DFT results

At the r2SCAN+rVV10 level, the reaction Al-O + HCl → Al-Cl + H-O of one molecule with one Al-O bond in amorphous Al2O3 (at one 1.77 Å bond picked for a low transition state, with the attacked Al bonded to 4 O, and the leaving O to 3 Al at angles of 91° and 138° to the bond) (remark: a learned potential made the glass; other bonds change too; the molecule falls apart with next to no barrier; the attacked bond doesn't fully break) shows a ΔE_ZPE for the reaction (starting from the free gas and the empty glass) of 0.15 eV.
According to rev-vdW-DF2, (2,4-dimethylpentadienyl)(ethylcyclopentadienyl)ruthenium adsorbed on bare Mo(110) (not dissociated, surface concentration 0.89E14 cm-2) (remark: partly dissociated, with a bond stretched by over 18%) has a closest bonding distance of adsorbate Ru to surface Mo of 2.64 Å.
According to DD-PBE0 on r2SCAN geometries, a single Cu interstitial in low-density amorphous SiO₂ (defect charge 0, ensemble average over cells) (remark: not checked against measurements; the glass is a bond-switching model) has a diffusion barrier for 10 Å of travel starting at the global-minimum site of 0.28 eV.
At the r2SCAN level, an interstitial H atom neighboring a P dopant on a C site (Hᵢ–P_C) in 4H-carborundum (4H, q = 0, C site (4 × Si at 1.89 Å)) (remark: such values missed their lab check; the frozen core may make Si's shifts 10 to 20% too large) shows a ΔEB(Si 2p) w.r.t. perfect bulk (initial-state approx., 1 atom, 5.3 Å from defect center) of -0.15 eV.
At the ωB97M-V/SMD//B3LYP-D4 level, the intermediate in the aqueous cleavage of the Ge-S bond of Ge(OH)3-SGeH3 (a cluster model of sulfur-passivated germanium) by water (3 further explicit waters, in pure water, associative path; at this point: adduct) shows a Wiberg bond order between the central Ge and the leaving S of 0.87, an IAO net charge q(Ge) of the central atom of 1.49 e and a leaving S atom charge (IAO) of -0.51 e.
According to ωB97M-V//ωB97X-D3(BJ), the CuI + SiH₃ → Cu + SiH₃I abstraction channel in the gas phase has an Eckart tunneling correction factor for the highest transition state at 100 °C of 1, an Eckart tunneling correction factor for the highest transition state at 200 °C of 1, an Eckart tunneling correction factor for the highest transition state at 300 °C of 1 and an Eckart tunneling correction factor for the highest transition state at 400 °C of 1.
At the r2SCAN+rVV10 level, zinc blende AlN with Ca on 4.17% of the cation sites and Si on 4.17% of the cation sites (stress-free, one quasi-random Al44Ca2Si2N48 cell) shows an average AIM (Bader) charge of Al of 2.49 e, an average AIM (Bader) charge of Si of 3.14 e, an average AIM (Bader) charge of Ca of 1.40 e and an average AIM (Bader) charge of N of -2.47 e.
According to r2SCAN+rVV10, nitrogen-doped t-HfO₂ (P42/nmc), anion-site dopant fraction 6.25%, compensating oxygen-vacancy fraction 3.12% of O sites (relaxed lattice, Hf₃₂O₅₈N₄ simulation cell) (remark: the tetragonal cell is distorted, and is tetragonal only on average) has an effective coordination number of Hf of 6.7, a mean bond length of hafnium atoms of 2.143 Å, an effective coordination number of O of 3.5, a mean bond length of oxygen atoms of 2.143 Å, an effective coordination number of N of 3.9 and a mean bond length of nitrogen atoms of 2.165 Å.
According to scalar-relativistic Hartree-Fock, an isolated neutral K–Cu atom pair (head-on approach along the lowest potential curve found, at the stated c.m. energy) (remark: not checked against measurements) has a r_min at 3 eV of 1.909 Å, a r_min at 10 eV of 1.516 Å, a r_min at 30 eV of 1.224 Å, a r_min at 100 eV of 0.931 Å, a r_min at 300 eV of 0.705 Å and a r_min at 1000 eV of 0.508 Å.
At the ωB97M-V without VV10//ωB97X-D3(BJ) level, gaseous Zn(O2CH) (name: (formato)zinc) shows a total dipole moment of 0.53 D.
According to r2SCAN ΔSCF on r2SCAN+rVV10 geometries, an O atom (in C4H12HfO4; bonded to C and Hf, and to Si of the surface) of reacted Hf(OMe)4 (split into C3H9HfO3 (on O) and CH3O (on Si)) on amorphous SiO₂ surface with F at an areal density of 4.1 atoms/nm² (0.69 nm⁻² coverage) (remark: not checked against measurements; one small patch, and a learned potential made the glass; the surface is metastable, as it has a lower form; other products may be lower) has an O 1s core-level shift (CLS) from the O with bonded neighbors C and Hf in an isolated Hf(OMe)4 molecule of 1.98 eV, an initial-state part of the O 1s shift (relative to O bonded to C and Hf in gaseous Hf(OMe)4) of 2.49 eV and a final-state (screening) part of the O 1s shift (relative to O bonded to C and Hf in gaseous Hf(OMe)4) of -0.51 eV.
According to CCSD(T)//PBE0-D3(BJ), the gas-phase reaction BiH2(NCO) → BiH + HNCO (remark: not checked against measurements; spin-orbit coupling is treated only roughly) has a ΔH_rxn at 298 K of 19.6 kJ/mol.
According to r2SCAN+rVV10, the band of the Si-H stretch of SiH3 bonded to Ge (one mode per cell) at the reacting site before the step SiH3* → SiH* + H2(g) (at two bonded surface atoms (Ge-SiH3 and Ge-H)) on Si(110) slab with H atoms on the remaining surface sites (cell area 1.3 nm²) has a harmonic frequency ω of 2245 cm^-1, a Morse estimate of the anharmonic vibrational wave number of 2168 cm^-1 and an ω_harm (D in place of H) of 1619 cm^-1.
According to ωB97X-D3(BJ), the gas-phase reaction Ru(EtCp)(dmpd) + Si(OH)4 → Ru(OSi(OH)3)(EtCp) + Hdmpd (second reactant: a molecular model of a silanol, in a model with no Si-H; surface modeled: silica; Hdmpd: 2,4-dimethyl-1,3-pentadiene, dmpd: 2,4-dimethylpentadienyl) has a H-C distance (new bond, second product) of 1.10 Å and a second-product Mayer bond order for the newly created H–C bond of 0.96.
According to PBE0-D3(BJ)//ωB97X-D3(BJ), cleavage of the As(NH₂)–H bond in gas-phase AsH(NH₂) (remark: not checked against measurements; a ground state's spin is unsure) has a 0 K bond dissociation energy of 2.83 eV.
According to transition-state theory on r2SCAN+rVV10, the reaction RuCp2 → C10H9Ru* + H* (by C-H scission, with the H going to the surface's N; RuCp2 = bis(cyclopentadienyl)ruthenium) at a full inhibitor layer of butanal (bound by butanal → C4H7O* + ½ H2; 5.6 per nm²), less one molecule per cell, on bare TiN(100) (1.78 nm² cell, gas at 10 Pa) (remark: not checked against measurements; a spectator ligand has slipped on or left its metal; an unconfirmed saddle; with estimated vibrations) has a log10 of the prefactor of the reaction from the adsorbed state in s⁻¹ at 250 °C of 12.8 and a log10 of the forward rate constant from the adsorbed state (s⁻¹) at 250 °C of -19.0.
According to PBEsol ΔSCF on r2SCAN+rVV10 geometries, an O atom (in CH3O2; bonded to C, and to Si of the surface) of reacted HCOOH (turned into CH3O2 (with H from the slab, on Si)) on Si0.5Ge0.5(100)-(2×1), with one H on each dimer atom (coverage 0.82 per nm²) (remark: one random arrangement of the alloy; other products may be lower) has an O 1s core-electron binding energy (CEBE) from the adsorbate-free substrate's vacuum level on a scale anchored to one measured line of 536.37 eV.
At the harmonic transition-state theory on r2SCAN+rVV10//rev-vdW-DF2 level, SiF₂I(ads) → SiFI(ads) + F(ads) on CoSi(100) with mixed Co/Si termination (remark: the same calculation in rev-vdW-DF2 missed its lab check on barriers; no saddle was found on the path; the slab's lower magnetic state isn't used) shows a decadic logarithm of the forward rate coefficient in s⁻¹ at 200 °C of 6.9, a decadic logarithm of the forward rate coefficient in s⁻¹ at 300 °C of 8.1, a decadic logarithm of the forward rate coefficient in s⁻¹ at 400 °C of 8.9 and a log10 kb (s⁻¹ per site, unit coverages) at 300 °C of 11.7.
According to PBE0-D3(BJ), the gas-phase reaction ZrEt(NMe2)3 → ZrEt(NMe2)2 + NMe2 (remark: not checked against measurements) has a bond strength as the dissociation enthalpy at T = 298 K of 361.4 kJ/mol and an entropy of reaction, ΔS_rxn (T = 298 K, P = 1 bar) of 191 J/(mol K).
According to LDA, antipolar orthorhombic Hf₀.₅Zr₀.₅O₂ (Pbca) with 6.25% of the cations replaced by La and 3.12% of the anions by F (0 GPa, Hf₁₅Zr₁₅La₂O₆₂F₂ quasirandom supercell, single configuration) (remark: not checked against measurements) has a shortest edge length of the pseudo-cubic unit cell of 5.016 Å, a second-longest pseudocubic lattice parameter of 5.066 Å and a largest pseudocubic lattice parameter of 5.215 Å.
According to HSE06, C on S's site beside C on S's site in the same plane in free-standing monolayer 2H-MoS2 (remark: such values missed their lab check) has a (-/2-) level relative to the valence band maximum of 2.57 eV, a (-/2-) level's depth below the conduction band minimum of -0.34 eV and a charge-state transition energy E(-1/-2) on the absolute vacuum scale of -3.81 eV.
At the HISS level, near-interface V_O for SiO₂ on the polar c-plane faces of 4H-SiC (2.6 Å deep in amorphous SiO₂ measured from interface 1, SiO₂ on the (0001) Si face of 4H-SiC, site bonded to 2 Si atoms) (remark: one site in one model; a metastable level in HSE06; the carrier is trapped on other atoms nearby; not converged with the cell's size; the same calculation in HSE06 missed its lab check) shows a thermodynamic charge-state transition energy (+2/+1) measured from the valence band top of 4H-SiC of 1.38 eV.
According to PBEsol ΔSCF on r2SCAN+rVV10 geometries, a surface Ru atom (bonded to H, 6 Al and 4 Ru, and to C of the adsorbate; 0.1 Å above the adsorbate-free surface's top heavy atom) beside intact adsorbed HCHO on clean RuAl(110) surface (1.00 nm⁻² coverage) (remark: its lab check passed, but had no case like this) has a Ru 3d5/2 CLS relative to the substrate component of 0.20 eV.
At the r2SCAN ΔSCF on r2SCAN+rVV10 geometries level, a C atom (in CH3O3S; bonded to 3 H and S) of reacted MeSO3H (split into CH3O3S (on Hf) and H (on O)) on amorphous HfO2 with 6.7 OH per nm² (coverage 0.84 per nm²) (remark: not checked against measurements; one small patch, and a learned potential made the glass; other products may be lower) shows a C 1s core-level shift relative to C bonded to 3 H and S in gas-phase MeSO3H of -1.74 eV, an initial-state part of the C 1s shift (relative to C bonded to 3 H and S in gaseous MeSO3H) of -0.57 eV and a final-state (screening) part of the C 1s shift (relative to C bonded to 3 H and S in gaseous MeSO3H) of -1.17 eV.